{"formula": "BaPdCuSi", "sg": "R3m", "case": "(11-20) surface, 8.4 Å film", "xc": "DFT-PBEsol", "theoretical band gap Eg [eV]": 0.00}
{"formula": "InSb5Te9", "sg": "P31m", "xc": "HSE12s", "theoretical band gap Eg [eV]": 0.39}
{"formula": "HfPd3", "case": "(0001) film, about 12 Å thick, with Ni for the outermost Pd", "xc": "DFT-HSE06", "theoretical band gap Eg [eV]": 0.00}
{"formula": "Y₃Pt₂PdIn₂Sn", "sg": "#38", "xc": "DFT-PBEsol", "theoretical band gap Eg [eV]": 0.00}